{"formula": "trigonal Ga2TeSe", "sg": "#156", "xc": "r2SCAN+D3(BJ)", "hole effective mass mh* harmonically averaged over directions [m0]": 0.281}
{"formula": "Hf3S5Te", "sg": "P31m", "xc": "DFT-LDA", "remark": "doubtful", "hole effective mass mh* harmonically averaged over directions [m0]": 0.343}
{"formula": "orthorhombic BaSrZn2O4", "sg": "#38", "xc": "r2SCAN meta-GGA", "remark": "doubtful", "hole effective mass mh* harmonically averaged over directions [m0]": 1.351}
{"formula": "monoclinic MgPbBr4", "sg": "#10", "xc": "rVV10", "hole effective mass mh* harmonically averaged over directions [m0]": 0.792, "G_VRH [GPa]": 9.56, "isotropic Young's modulus in the Voigt–Reuss–Hill (VRH) scheme [GPa]": 24.69, "VRH Poisson's ratio": 0.291}